{"compound": "InGaZnO4 in the amorphous state", "system": "O atom (bonded to 2 In and 1 Zn; 3.98 Å from the defect) at an O vacancy holding one H (charge -1; as H on metal; the missing O was bonded to 3 In and 1 Zn; nearest metals In at 2.1 Å, Zn at 2.3 Å, In at 2.5 Å, In at 2.8 Å and Ga at 3.0 Å)", "method": "HSE06 on r2SCAN geometries", "remark": "such values missed their lab check; a learned potential made the glass; it may ionize in a larger cell; metals trap two of the electrons, and in HSE06 such forms are almost never as stable as charge +1; includes a lasting rearrangement of the glass", "C_Q(¹⁷O) [MHz]": 5.51}